First-principles data

reactant complex (RC) for the ligand-exchange reaction HfH₃Cl + AlH₃ → HfH₄ + AlH₂Cl in the gas phase, singlet; r²SCAN-D4//ωB97X-D3(BJ) (remark: not checked against measurements); enthalpy relative to the separated reactants at 298 K -191.0 kJ/mol
complex of Ti(CH₃CH(CH₃)O)3Cl with CH₃CH(CH₃)OH formed in the gas-phase protolysis of Ti(CH₃CH(CH₃)O)4 by HCl, singlet; r²SCAN-D4//ωB97X-D3(BJ) (remark: not checked against measurements); enthalpy relative to the separated reactants at 298 K -78.8 kJ/mol